DFT results

At the vdW-DF-cx level, Ca2CdGe (space group Fmmm, No. 69) (remark: doubtful: it includes the strain energy of another functional's geometry) shows a ΔHf of -0.51 eV per atom.

According to PBE+U, Co2TcO4 (space group Imma, No. 74) has a largest local spin magnetic moment μ_spin of 2.720 μB.